First-principles data

Calculations on a neutral Mn interstitial (Mn_i) in cubic Cl6Cs2Mn [Fm-3m] (36-atom cell) with vdW-DF-cx yield a calculated largest gap near E_F of 0.505 eV and a calculated electronic gap between occupied and empty levels of 0.000 eV.

With r2SCAN+SOC, we obtain for the (0001) face of trigonal Ca2RuZn6 [P-3m1] (11.6 Å film) a density of states within about 0.2 eV of the Fermi energy of 0.471 states/eV per atom.

With SG4, we obtain for the (11-20) face of trigonal C2Ga2Mo3V [P3m1] (7.5 Å film) a density of states within about 0.2 eV of the Fermi energy of 0.730 states/eV per atom.

With r2SCAN, we obtain for Bi substituting for Te (BiTe) (site 2 of 2) in monoclinic Ag2SSnTe3Zn [Cm] (1 in 12) (remark: doubtful) a ΔE_sub of 1.14 eV.

Calculations on W substituting for Cr (WCr) in cubic Cr2Mo [Fd-3m] (1 in 16) with PBEsol yield a ΔE_sub of 0.57 eV.

Calculations on I substituting for S (IS) (site 6 of 8) in trigonal SZn [P3m1] (1 in 24) with MACE-MPA-0 (machine-learned potential) yield a ΔE_sub of 1.11 eV.

With TASK, we obtain for a sheet of monoclinic AsS4Ti [P2/m] (1 layer) a density of states within about 0.2 eV of the Fermi energy of 0.307 states/eV per atom.

Calculations on Sn substituting for Ge (SnGe) (6-fold site) in tetragonal Ge3LaOs [I4mm] (6.67% Sn) with r2SCAN yield a density of states within about 0.4 eV of the Fermi energy of 0.360 states/eV per atom.

Calculations on monoclinic Br2CsIn [C2/c] with PBEsol yield an electron effective mass of 0.58 m0.

Calculations on Au substituting for Ir (AuIr) in cubic CaIrP [P213] (1 in 8) with N12 yield a density of states within about 0.4 eV of the Fermi energy of 0.329 states/eV per atom.

Calculations on Ge substituting for Al (GeAl) in cubic AlF3 [Pm-3m] (1 in 16) with PBEsol yield a total spin magnetic moment of the cell of 1 μ_B and a highest spin magnetic moment among all atomic sites of 0.324 μ_B.

With SCAN+rVV10, we obtain for Ga substituting for Co (6-fold site) in Ti4Co7Ge6 [Im-3m] (1 in 14) (remark: doubtful: it includes the strain energy of another functional's geometry) a ΔE_sub of 3.45 eV.